Al₈As₃PSb₄ in No. 5
functional: rSCAN
remark: doubtful: it includes the strain energy of another functional's geometry
mixing enthalpy with respect to I-42d Al₂AsSb and I-42d Al₂PSb: 1.397 meV/atom